First-principles data

DFT-r2SCAN run on amorphous InGaZnO4, Ga atom (neighbours O at 1.84, 1.86, 1.88 and 1.88 Å; nearest metal In at 2.93 Å; 2.84 Å from the defect) at interstitial H (charge +1; as a hydroxyl; nearest metals Ga at 2.5 Å, Zn at 2.5 Å, Zn at 2.7 Å, Ga at 2.7 Å and Ga at 2.8 Å) (remark: such values missed their lab check; a learned potential made the glass; includes a lasting rearrangement of the glass) finished: quadrupole coupling C_Q of ⁷¹Ga = 18.7 MHz, field-gradient asymmetry η = 0.46